(100)-oriented TiSnO₃ surface (space group P2₁/m), outermost layer Sn, subsurface O
functional: r2SCAN+rVV10
surface energy γ: 0.35 J m-2

PdB₂O₄ (space group I4̄2d), point defect Be_{B}, 8d: 1.0, 0.25, 0.12
functional: r2SCAN with HSE06 band edges
remark: further charges may be stable
number of singly occupied orbitals in the 0 charge state: 1
number of singly occupied orbitals in the -1 charge state: 0.00